Simulation summary

PBEsol+D3(BJ) predicts that the (100) face of Cd3Zn2Se2Te3 (Imm2) (6.5 Å thin film) (remark: doubtful: it includes the strain energy of another functional's geometry) has a surface formation energy of 0.5 J m⁻².

HSE12s gives the (010) face of ScAlO3 (P21/m) (6.5 Å thin film) an E_vac − E_VBM of 6.6 eV.

DFT-HSE06 predicts that the (101) surface of Ca5Pd4Ag (P4/mmm) (13.7 Å film) has a computed band gap of 0.0 eV.

DFT-HSE06 gives the (100) face of InGaNSb (Pmn21) (7.6 Å thin film) an E_vac − E_VBM of 5.3 eV.

PBEsol+DMFT gives Sn_Ga in NbCo2Ga (Fm-3m) (sublattice concentration 1/8) a maximum PM-phase persistent d-shell moment of 0.594 μB and a largest instantaneous d-shell magnetic moment of 1.699 μB.

HISS predicts that CdHg4SeTe4 (Imm2) has a computed band gap of 0.4 eV.

DFT-PBEsol gives a thin (001)-oriented layer of ScPdGa (about 8 Å thick, with indium in place of the outermost gallium) an average DOS within approximately ±0.2 eV of the Fermi level of 0.878 states/eV per atom.

DFT-PBEsol predicts that Ru4Pt2CoNiAl8 (I4/mmm) has a formation energy from the elements of -0.8 eV atom⁻¹.

PET-OMat-S (machine-learned potential) predicts that Pb_Si in BaScSi (P4/nmm) (sublattice concentration 1/8) has a substitution energy E_sub of 0.3 eV.

DFT-PBEsol predicts that the (100) surface of LaNi2SnP (P4/nmm) (6.4 Å film) has an average DOS within approximately ±0.2 eV of the Fermi level of 0.612 states/eV per atom.

DFT-r2SCAN predicts that neutral Vac_Ni (12-fold site) in YNi3Zn2 (Cmmm) (36-atom cell, μ_i = μ_i(pure element)) has an energy of formation of 1.2 eV.

HISS predicts that the (100) surface of Au2Cu8Si (C2/m) (19.0 Å film) has a work function of 4.5 eV.

DFT-HSE06 predicts that MgPb3S4 (C2/m) has a computed band gap of 1.2 eV.

DFT-r2SCAN gives the (110) surface of Pt2ZnSi2 (C2/m) (8.2 Å film) (remark: doubtful: it includes the strain energy of another functional's geometry) a surface formation energy of 1.3 J m⁻².

DFT-HSE06 gives SrMgPd2Ga (I-4m2) (remark: doubtful: it includes the strain energy of another functional's geometry) a formation energy from the elements of -0.7 eV atom⁻¹.

DFT-r2SCAN predicts that Bi_As in In4PAsSb2 (P3m1) (sublattice concentration 1/4) has a substitution energy E_sub of 0.7 eV.